Relaxed structures from a DFT study of the aqueous equilibrium [Ba(C6H5O2)(H2O)8]⁺ ⇌ [Ba(C6H4O2)(H2O)6] + 2 H2O + H⁺; ligand, in any protonation state: catecholate

They can include metastable forms and fragments. Learned potentials proposed many of the starting structures.

A dissolved species (1 Ba, 6 C, 19 H and 9 O atoms, charge +1, singlet), relaxed in B3LYP-D4 in a continuum of water:
35
pbc="F F F"
Ba -0.32 -0.843 0.907
O -0.694 0.058 -3.214
C -0.027 1.037 -2.517
C 1.199 1.524 -2.951
C 1.868 2.494 -2.185
C 1.285 2.97 -1.006
C 0.045 2.476 -0.573
C -0.636 1.483 -1.308
O -1.756 0.89 -0.923
H 1.633 1.138 -3.878
H 2.834 2.878 -2.52
H 1.797 3.733 -0.413
H -0.408 2.847 0.351
O -2.503 -2.553 0.515
O 0.034 -2.187 -1.561
O -2.518 0.938 1.597
O -1.016 -1.705 3.479
O 1.256 -3.05 1.584
O 2.278 -0.092 0.049
O 0.806 1.096 2.615
H -3.416 0.593 1.705
H 0.262 1.518 3.298
H -1.664 -1.236 4.026
H 0.896 -3.867 1.961
H 2.804 -0.708 -0.483
H 0.845 -2.688 -1.74
H -3.292 -2.585 1.078
H 2.322 0.75 -0.439
H 1.291 1.828 2.202
H 2.029 -3.333 1.07
H -1.547 -0.051 -2.743
H -0.374 -2.068 4.109
H -2.407 1.1 0.616
H -0.086 -1.606 -2.338
H -2.82 -2.78 -0.373

A dissolved species (1 Ba, 6 C, 21 H and 10 O atoms, charge +1, singlet), relaxed in B3LYP-D4 in a continuum of water:
38
pbc="F F F"
Ba 1.011 -0.631 0.656
O -1.595 2.416 0.366
C -2.178 1.724 -0.672
C -2.706 2.424 -1.751
C -3.274 1.731 -2.833
C -3.303 0.335 -2.811
C -2.77 -0.371 -1.722
C -2.189 0.296 -0.615
O -1.646 -0.317 0.413
H -2.667 3.517 -1.743
H -3.688 2.285 -3.679
H -3.744 -0.219 -3.646
H -2.8 -1.465 -1.702
O 0.413 -0.62 -2.14
O 1.167 2.159 -0.267
O 2.866 -2.255 2.155
O 0.557 -3.347 -0.025
O 0.167 -2.068 3.032
O 3.315 -0.947 -0.971
O 2.943 1.276 1.72
O -0.12 1.245 2.561
H -1.34 1.785 1.075
H -0.544 -0.519 -2.298
H 0.685 -1.355 -2.711
H 0.27 2.528 -0.14
H 1.399 2.355 -1.187
H 2.233 -2.429 2.875
H 3.664 -1.919 2.59
H 0.967 -4.063 0.484
H -0.353 -3.645 -0.18
H -0.177 -1.598 3.809
H -0.412 -2.84 2.935
H 3.406 -0.503 -1.828
H 4.213 -0.973 -0.609
H 3.889 1.199 1.526
H 2.607 1.944 1.093
H 0.412 1.95 2.961
H -0.678 0.915 3.281

A dissolved species (1 Ba, 6 C, 17 H and 8 O atoms, charge +1, singlet), relaxed in B3LYP-D4 in a continuum of water:
32
pbc="F F F"
Ba -0.639 1.174 -0.146
O 0.598 -0.311 -2.088
C 0.751 -1.367 -1.309
C -0.279 -2.277 -0.979
C -0.067 -3.303 -0.044
C 1.177 -3.454 0.576
C 2.229 -2.58 0.25
C 2.015 -1.567 -0.674
O 3.003 -0.663 -0.984
H -1.255 -2.154 -1.457
H -0.886 -3.986 0.199
H 1.34 -4.252 1.305
H 3.211 -2.679 0.721
O -0.338 -0.647 2.008
O -3.094 -0.028 0.404
O -1.2 2.856 2.002
O -2.369 1.769 -2.262
O 2.049 1.478 0.697
O 0.226 3.659 -1.058
H -0.314 4.338 -1.491
H 2.631 0.812 0.281
H 0.293 -0.453 2.719
H -3.787 -0.224 -0.245
H -1.024 3.809 2.049
H -2.064 1.851 -3.179
H -3.184 -0.714 1.084
H -1.635 2.638 2.84
H 2.272 1.453 1.641
H -3.144 2.349 -2.205
H 0.985 4.136 -0.69
H -0.125 -1.556 1.732
H 2.625 -0.109 -1.699

A dissolved species (1 Ba, 6 C, 21 H and 10 O atoms, charge +1, singlet), relaxed in B3LYP-D4 in a continuum of water:
38
pbc="F F F"
Ba 1.34 -0.753 -0.234
O -0.624 2.804 1.426
C -1.715 2.249 0.782
C -3.005 2.37 1.291
C -4.093 1.784 0.626
C -3.864 1.074 -0.555
C -2.564 0.953 -1.066
C -1.445 1.534 -0.422
O -0.213 1.409 -0.877
H -3.155 2.929 2.22
H -5.101 1.886 1.034
H -4.697 0.609 -1.089
H -2.386 0.403 -1.995
O 3.292 -2.384 -1.461
O 1.591 -2.744 1.733
O 3.622 -0.016 1.322
O 3.035 0.807 -1.962
O 1.05 0.726 2.203
O -0.024 -2.978 -1.396
O -1.36 -1.501 0.577
O 0.533 0.181 -3.043
H -0.922 3.327 2.188
H 0.052 0.736 -2.357
H 4.172 -2.057 -1.702
H 3.43 -3.312 -1.216
H 2.215 -2.7 2.474
H 0.854 -3.283 2.061
H 3.101 0.544 1.927
H 4.349 0.545 1.012
H 3.243 1.737 -1.786
H 2.401 0.825 -2.704
H 0.478 1.507 2.026
H 0.685 0.313 3
H -0.783 -2.926 -0.786
H 0.25 -3.907 -1.389
H -1.59 -1.686 1.5
H -2.01 -0.838 0.28
H -0.142 -0.166 -3.642

A dissolved species with 12 outer waters (1 Ba, 6 C, 43 H and 21 O atoms, charge +1, singlet), relaxed in B3LYP-D4 in a continuum of water:
71
pbc="F F F"
Ba -0.41 0.122 0.495
O -0.63 1.346 -3.732
C 0.053 2.32 -3.037
C 1.198 2.862 -3.623
C 1.967 3.817 -2.946
C 1.567 4.241 -1.674
C 0.421 3.698 -1.083
C -0.353 2.708 -1.727
O -1.382 2.118 -1.117
H 1.481 2.521 -4.622
H 2.862 4.231 -3.417
H 2.147 4.995 -1.136
H 0.115 4.009 -0.081
O -1.777 -2.383 0.304
O -0.309 -0.934 -2.148
O -2.792 1.023 1.761
O -0.53 -0.88 3.243
O 1.689 -1.847 0.843
O 2.202 1.03 -0.268
O 0.355 2.24 2.246
H -3.555 0.401 1.839
H -0.161 2.164 3.072
H -0.833 -0.117 3.784
H 1.323 -2.726 0.595
H 2.686 0.333 -0.771
H 0.355 -1.627 -2.374
H -2.243 -2.604 1.142
H 2.244 1.841 -0.8
H 1.289 2.045 2.487
H 2.392 -1.669 0.174
H -1.576 1.287 -3.447
H 0.398 -1.06 3.512
H -3.113 1.845 1.317
H -0.253 -0.244 -2.842
H -2.438 -2.332 -0.418
O 1.505 -2.964 -2.451
H 1.515 -3.532 -3.236
H 1.115 -3.503 -1.72
O -3.121 3.37 0.399
H -2.434 2.986 -0.226
H -3.913 3.503 -0.142
O 6.011 -1.844 -1.415
H 6.479 -1.516 -0.631
H 6.187 -2.798 -1.419
O 3.32 -1.223 -1.294
H 2.818 -1.856 -1.854
H 4.271 -1.477 -1.343
O -2.619 -2.583 2.902
H -2.636 -3.362 3.477
H -1.824 -2.051 3.162
O -2.931 -1.695 -2.139
H -1.966 -1.527 -2.282
H -3.194 -2.325 -2.826
O 2.222 -1.2 3.389
H 2.148 -1.579 2.475
H 2.767 -1.818 3.898
O -4.689 -0.908 2.187
H -5.077 -1.27 1.376
H -4.028 -1.58 2.477
O -3.206 1.103 -2.732
H -3.251 0.143 -2.541
H -2.629 1.481 -2.009
O -1.6 1.499 4.146
H -2.15 1.772 4.895
H -2.204 1.41 3.364
O 0.336 -4.008 -0.209
H 0.219 -4.92 0.094
H -0.521 -3.538 -0.039
O 2.986 1.354 2.429
H 2.827 0.469 2.825
H 2.88 1.216 1.462

A dissolved species with 12 outer waters (1 Ba, 6 C, 45 H and 22 O atoms, charge +1, singlet), relaxed in B3LYP-D4 in a continuum of water:
74
pbc="F F F"
Ba 0.34 0.33 0.388
O -1.93 3.556 -0.055
C -2.715 2.847 -0.929
C -3.24 3.517 -2.033
C -4.022 2.837 -2.976
C -4.273 1.475 -2.8
C -3.746 0.798 -1.692
C -2.953 1.458 -0.726
O -2.405 0.827 0.311
H -3.024 4.583 -2.147
H -4.427 3.374 -3.837
H -4.881 0.927 -3.525
H -3.941 -0.268 -1.558
O -0.647 0.118 -2.334
O 0.764 2.949 -0.895
O 2.246 -1.162 1.845
O -0.063 -2.498 0.049
O -0.679 -0.542 2.969
O 2.417 -0.025 -1.614
O 2.657 2.085 0.962
O -0.444 2.51 2.146
H -1.646 3.007 0.705
H -1.59 0.351 -2.391
H -0.567 -0.775 -2.761
H -0.074 3.437 -0.796
H 0.884 2.785 -1.855
H 2.272 -0.863 2.776
H 3.176 -1.355 1.592
H -0.323 -2.862 0.917
H -0.812 -2.749 -0.536
H -1.494 -0.01 3.114
H -0.988 -1.475 2.89
H 2.215 0.585 -2.353
H 3.293 0.252 -1.258
H 3.464 1.691 0.562
H 2.281 2.688 0.292
H 0.331 2.685 2.732
H -1.175 2.244 2.734
O 1.98 -2.729 -1.801
H 1.365 -2.8 -1.037
H 2.203 -1.766 -1.827
O -0.397 -2.385 -3.367
H -1.094 -2.736 -2.774
H 0.449 -2.62 -2.927
O 1.582 -0.011 4.346
H 1.621 -0.386 5.238
H 0.681 -0.228 3.993
O -2.36 -3.071 -1.45
H -2.642 -3.991 -1.337
H -2.834 -2.558 -0.746
O -3.321 -1.633 0.656
H -2.992 -0.687 0.528
H -4.277 -1.563 0.799
O 4.396 -3.654 -0.906
H 3.501 -3.394 -1.245
H 4.28 -4.542 -0.536
O -1.653 -3.011 2.329
H -2.381 -2.603 1.796
H -2.072 -3.642 2.932
O 4.816 -1.733 0.951
H 5.512 -1.993 1.573
H 4.724 -2.483 0.304
O -2.807 1.219 2.889
H -3.721 1.137 3.196
H -2.821 1.128 1.893
O 1.927 2.645 3.554
H 2.352 2.489 2.68
H 1.853 1.746 3.946
O 1.179 1.8 -3.376
H 1.148 2.024 -4.317
H 0.403 1.211 -3.195
O 4.698 0.681 -0.25
H 4.885 -0.183 0.197
H 5.538 0.992 -0.62
